Calculated properties

compound & space group & system & functional & remark & result \\
\hline
BaSnS$_3$ & Pnma, #62 & (001)-oriented surface, 14.5 Å thick & r2SCAN & - & surface energy 0.62 J/m2 \\
germania & - & (001) thin film, thickness ≈ 10 Å, Se substituted for the outermost O & HISS & doubtful: this k-mesh is coarse for a metal & work function 5.07 eV \\
Mg2PtAl & P63/mmc & - & r2SCAN & - & energy of formation -0.77 eV/atom \\
InGa$_2$Sn & P4/nmm, #129 & (100)-oriented surface, 7.4 Å thick & TM & - & theoretical band gap 0.00 eV \\
CaMn2Bi2 & P21/m & - & HSE06 & not the ground state & net moment 1.66 μB/atom \\
Nb3Ru4In & R-3m & Cu substituting for Ru (next to 1 In, 7 Nb and 6 Ru), 1 in 16 & r2SCAN & - & lattice constant a 4.476 Å; lattice constant c 21.93 Å; mean distance from the doped site to its 14 nearest neighbours 2.904 Å; change in volume per atom -0.215 % \\
Mn$_2$Fe$_3$Co$_2$ & - & (110) thin film, thickness t ≈ 11 Å (ordered-cell indices), Ni substitution at the outermost Co sites & HSE06 & - & net moment 2.54 μB/atom \\
Zr2NbCN2 & I4/mmm & (001) surface, 13.7 Å film & HSE06 & - & density of states within about 0.2 eV of the Fermi level 0.262 states/eV per atom \\
Ta$_2$CrRu & Fm-3m, #225 & Au$_{Ru}$, 1 out of 8 & PBEsol & - & substitution energy 2.05 eV \\
Pb$_4$Sn$_2$SeTe$_5$ & P3m1, #156 & In$_{Sn}$ (next to 3 Se and 3 Te), 1 out of 6 & r2SCAN & - & lattice constant a 4.535 Å; lattice constant c 22.25 Å; mean distance from the doped site to its 6 nearest neighbours 3.114 Å \\
Ti3B3N & Cmcm & (001) surface, 6.0 Å film & r2SCAN+D3(BJ)-ATM & - & surface energy 3.67 J/m2 \\
scandium aluminate perovskite & - & (100)-oriented surface, 10.4 Å thick & LDA & - & electron affinity 3.57 eV \\
L12 Fe$_3$Ga & - & Si$_{Ga}$, 1 out of 8 & r2SCAN & - & density of states within about 0.4 eV of the Fermi level 0.429 states/eV per atom; spin polarisation near the Fermi level -34.11 %; net spin moment of the cell 57.69 μB; largest spin moment on one atom 2.590 μB \\
Ca$_2$PtPd & Fm-3m, #225 & (110)-oriented surface, 9.7 Å thick & BEEF-vdW & doubtful & density of states within about 0.2 eV of the Fermi level 0.351 states/eV per atom \\
β1-trinickel silicide & - & - & LDA & - & density of states within about 0.2 eV of the Fermi level 0.546 states/eV per atom; mean Fermi velocity 1.498 10⁵ m/s \\
La$_2$OSe$_2$ & Cmc2$_1$, #36 & (110)-oriented surface, 16.1 Å thick & HISS & - & theoretical band gap 2.52 eV \\
MnFeHfSi$_2$ & I-4m2, #119 & (100)-oriented surface, 3.7 Å thick & PBEsol & - & work function 4.49 eV \\
Ni$_2$AgSn & Ama2, #40 & - & PET-MAD-S 1.6 (machine-learned potential) & - & volume 14.5 Å³/atom \\
Cd4MnSe4Te & I-4 & I substituting for Te, 1 in 4 & r2SCAN+rVV10 & doubtful: the moment doesn't fit the electron count, so bands are partly filled on this k-mesh & net spin moment of the cell 19.25 μB; largest spin moment on one atom 4.413 μB \\
YCuSi & Pmmm, #47 & Sb$_{Si}$, 1 out of 8 & HSE12s & - & density of states within about 0.4 eV of the Fermi level 0.380 states/eV per atom \\
SrFeN$_2$ & P2$_1$/c, #14 & (110)-oriented surface, 8.8 Å thick & PBEsol & - & work function 2.12 eV \\
TiCu9In2 & R-3m & Ge substituting for In, 1 in 8 & r2SCAN & doubtful & substitution energy 0.59 eV \\
Mg2NbSb3 & Cmcm & - & PBEsol & - & volume 23.6 Å³/atom \\
Cs2ZnCl2F3 & Cmmm & - & PBEsol & - & volume 22.1 Å³/atom \\